Simulation summary

Calculations on Zr10In3Bi3 (#189) with r²SCAN yield a density of states at the Fermi level of 0.54 per eV per atom.

With HSE, we obtain for Ca3Cu2Zn2Sb4 (#164) a computed minimum direct band gap of 0.19 eV and a computed SOC-corrected band gap of 0.00 eV.

Calculations on La6PdZn (#139) with r²SCAN yield a nearest-neighbour La–Pd distance of 3.22 Å, a nearest-neighbour La–Zn distance of 3.22 Å and a shortest La–La bond length of 3.60 Å.

With HSE, we obtain for Ca2Al2SnSi6O18(OH)2·2H2O (#14) a computed minimum direct band gap of 6.55 eV, a computed SOC-corrected band gap of 6.42 eV and a computed direct band gap with SOC of 6.55 eV.

With r²SCAN shifted to the HSE06 gap, we obtain for AgPS (#62) a refractive index n (λ → ∞) of 2.90, an ion-clamped dielectric constant of 8.43, an index of refraction at 589 nm of 3.16, a long-wavelength birefringence of 0.141, a birefringence at a wavelength of 589 nm of 0.651 and a lowest photon energy with direct absorption coefficient α_dir ≥ 1 μm⁻¹ of 1.15 eV.

With r²SCAN+rVV10, we obtain for cubic K2TeBr6 (#225) an average atomic basin volume of potassium from Bader analysis of 24.5 Å^3, an average atomic basin volume of tellurium from Bader analysis of 19.0 Å^3 and an average atomic basin volume of bromine from Bader analysis of 38.6 Å^3.

With r²SCAN, we obtain for TiNiPd2 (P4/mmm) an interband imaginary permittivity ε″ at 0.5 eV of 3.8, an interband imaginary permittivity ε″ at 0.75 eV of 12, an interband imaginary permittivity ε″ at 1 eV of 27, an interband imaginary permittivity ε″ at 1.25 eV of 47, an interband imaginary permittivity ε″ at 1.5 eV of 55 and an interband imaginary permittivity ε″ at 2 eV of 50.

With r²SCAN, we obtain for Y3BS2 (#70) a formation energy per atom of -1.71 eV/atom.

With r²SCAN, we obtain for HfPdAs (#189) a shear modulus of 51.7 GPa, an elastic modulus (E) of 140 GPa, a Poisson's ratio of 0.35, a theoretical density of 11.7 g/cm³, an inverse volume compressibility of 158 GPa and a universal anisotropy of 0.25.

With r²SCAN+rVV10, we obtain for GaGeI3 (Cmcm) an absolute value of the nuclear quadrupole coupling constant of germanium of 6.45 MHz and a highest ν_NQR(Ge) of 1.08 MHz.

Calculations on LaGd3O4Br4 (#38) with HSE yield a computed bandgap energy of 5.55 eV.

With r²SCAN, we obtain for Y2Ni4AuGe3 (#115) an elastic stiffness constant C11 of 184 GPa, an elastic stiffness constant C12 of 80.8 GPa, an elastic stiffness constant C13 of 131 GPa, an elastic stiffness constant C33 of 168 GPa, an elastic stiffness constant C44 of 44.8 GPa and an elastic stiffness constant C66 of 33.1 GPa.

With r²SCAN, we obtain for Ni8As (#139) an avg. Im ε_inter for λ from 800 to 2500 nm of 54.

With r²SCAN, we obtain for Ca3NF3 (#221) a nearest-neighbour Ca–F distance of 2.39 Å and a nearest-neighbour Ca–N distance of 2.39 Å.

With r²SCAN, we obtain for CuAg14Ge (#38) a copper 3d occupation number per atom of 9.8, an occupied Cu 3d band center relative to the Fermi level of -2.46 eV, a silver 4d occupation number per atom of 9.9, an occupied Ag 4d band center relative to the Fermi level of -4.85 eV, a germanium 4s occupation number per atom of 1.7 and an occupied Ge 4s band center relative to the Fermi level of -8.34 eV.

With r²SCAN, we obtain for MoNiP8 (P-31c) a resistivity–mean free path product along the worst axis of 103 ×10⁻¹⁶ Ω m².